First-principles data

ZnH2C4O4 (C2/c), B on C's site / r2SCAN, against HSE06's band edges / defect's donor level, below the conduction-band bottom: 2.12 eV / defect's deepest level, from the nearer band edge: 2.12 eV
Cd2SnSiP4 (I-4), B on Si's site / r2SCAN, against HSE06's band edges / defect's donor level, below the conduction-band bottom: 1.45 eV / defect's acceptor level, above the valence-band top: 0.51 eV / defect's deepest level, from the nearer band edge: 0.51 eV
moganite (silicon(IV) oxide), sulfur interstitial (S_i) / r2SCAN, against HSE06's band edges / defect's donor level, below the conduction-band bottom: 5.35 eV / defect's acceptor level, above the valence-band top: 5.11 eV / defect's deepest level, from the nearer band edge: 2.67 eV
ε-bismuth trioxide, copper interstitial (Cu_i) / r2SCAN, against HSE06's band edges / defect's donor level, below the conduction-band bottom: 0.51 eV / defect's acceptor level, above the valence-band top: 2.76 eV / defect's deepest level, from the nearer band edge: 1.48 eV